Calculations on an In atom (bonded to 6 O at 2.10 to 2.26 Å) in a-InGaZnO4 (cooling rate 270 K/ps) (defect-free, melt-quenched sample 7) with LAK on r2SCAN geometries (remark: such values missed their lab check, which had only other elements; a learned potential made the glass) yield an indium-115 quadrupolar coupling C_Q of 196 MHz.